Computed values

| Formula | Space group | Method | Result |
|---|---|---|---|
| CeSrNa2Cl8 | #10 | r²SCAN+rVV10 | enthalpy of formation -2.3 eV per atom |
| LaBTeO5 | Pbca | r²SCAN shifted to the HSE06 gap | refractive index along the a axis at 589 nm 1.95; nb(589 nm) 1.98; index of refraction for c-polarized light (589 nm) 2.00 |